Calculated properties

When CoIr₅Ga₆ (space group Cmmm) is calculated with DFT-r2SCAN, the zz component of the Co electric-field-gradient tensor in its principal axis system is -0.58 ×10²¹ V/m², the Co quadrupolar asymmetry parameter η_Q is 0.83, the absolute value of the nuclear quadrupole coupling constant of cobalt is 5.89 MHz and the position of the highest-frequency peak in the cobalt NQR spectrum is 1.17 MHz.
When Ba₄AlAs₄ (space group P4₂/nmc) is calculated with r²SCAN+rVV10, the Al–As nearest-neighbor distance is 2.50 Å and the Ba–Al nearest-neighbor distance is 3.31 Å.
We ran r²SCAN+rVV10 on C14H30CuN8O2S2 (space group P-1) and found that its saturation magnetization is 0.024 T.
When Ba₂CoMnAl₂F₁₄ (space group C2/c) is calculated with r²SCAN+U, the per-atom electron population of the occupied Ba(5p) states is 5.9, the mean energy of the filled barium 5p states measured from the valence band edge is -10.67 eV, the per-atom electron population of the occupied Co(3d) states is 7.1, the mean energy of the filled cobalt 3d states measured from the valence band edge is -2.12 eV, the per-atom electron population of the occupied Mn(3d) states is 5.1 and the mean energy of the filled manganese 3d states measured from the valence band edge is -1.63 eV.
We ran DFT-HSE06 on BaIn₄Te₇ (space group Pmn2₁) and found that its calculated smallest direct band-gap energy E_g,dir is 1.59 eV, its calculated fundamental gap including spin–orbit effects is 1.37 eV and its calculated E_g^dir (with SOC) is 1.37 eV.
When Ta₂Rh₃Zn (space group P3̄m1) is calculated with DFT-r2SCAN, the absorptive part of the interband relative permittivity at 0.5 eV is 98, the absorptive part of the interband relative permittivity at 0.75 eV is 71, the absorptive part of the interband relative permittivity at 1 eV is 52, the absorptive part of the interband relative permittivity at 1.25 eV is 29, the absorptive part of the interband relative permittivity at 1.5 eV is 26 and the absorptive part of the interband relative permittivity at 2 eV is 19.
We ran r²SCAN+rVV10 on C₁₆H₁₄CaN₂O₄ (space group C2/c) and found that its zz component of the Ca electric-field-gradient tensor in its principal axis system is -0.77 ×10²¹ V/m², its Ca quadrupolar asymmetry parameter η_Q is 0.02, its absolute value of the nuclear quadrupole coupling constant of calcium is 0.755 MHz, its position of the highest-frequency peak in the calcium NQR spectrum is 0.162 MHz, its zz component of the N electric-field-gradient tensor in its principal axis system is -8.98 ×10²¹ V/m² and its N quadrupolar asymmetry parameter η_Q is 0.21.
We ran DFT-r2SCAN on FePd₁₂Ag₃ (space group P4/mmm) and found that its magnetic moment per atom is 0.39 μB/atom.
We ran DFT-r2SCAN on Ru₂TiAl (space group P4/mmm) and found that its Ru–Al nearest-neighbor distance is 2.62 Å and its Ru–Ti nearest-neighbor distance is 2.62 Å.
We ran DFT-r2SCAN on tI32-BaGe₃ and found that its ⟨q_Bader⟩(Ba) is 1.22 e and its ⟨q_Bader⟩(Ge) is -0.41 e.
We ran DFT-r2SCAN on La₃CuZn₂ (space group Cmmm) and found that its absorptive part of the interband relative permittivity at 3 eV is 8.1 and its absorptive part of the interband relative permittivity at 5 eV is 6.6.
When SrPdIn (space group C2/m) is calculated with DFT-r2SCAN, the absolute value of the nuclear quadrupole coupling constant of palladium is 184 MHz, the position of the highest-frequency peak in the palladium NQR spectrum is 55.0 MHz, the zz component of the In electric-field-gradient tensor in its principal axis system is 9.13 ×10²¹ V/m², the In quadrupolar asymmetry parameter η_Q is 0.48, the absolute value of the nuclear quadrupole coupling constant of indium is 170 MHz and the position of the highest-frequency peak in the indium NQR spectrum is 27.9 MHz.